MACE-MPA-0 (machine-learned potential) run on tetragonal SnTe₂ (I4/mcm, tetragonal) finished: volume = 32.3 Å³/atom
r2SCAN meta-GGA run on Y2Ru2O7 (Fd-3m), -1.5% uniaxial strain along [001] finished: volume = 11.9 Å³/atom
DFT (PBEsol) run on rhombohedral Nb₅CN₄ (R3̄m, rhombohedral) finished: volume = 10.6 Å³/atom
HSE06+D3 run on PbH3Br (Cmc21), at 7.5 GPa finished: volume = 14.6 Å³/atom
r2SCAN meta-GGA run on orthorhombic CsK₃S₂ (Ibam, orthorhombic) finished: volume = 36.7 Å³/atom
r2SCAN meta-GGA run on hexagonal RbGaAsH (P6₃mc, hexagonal) finished: volume = 23.1 Å³/atom
PET-OMat-S (machine-learned potential) run on monoclinic GeC (P2₁/m, monoclinic), P = 2.5 GPa finished: volume = 12.1 Å³/atom
r2SCAN meta-GGA run on cubic ReW₃O₁₂ (Im3̄m, cubic) finished: volume = 13.7 Å³/atom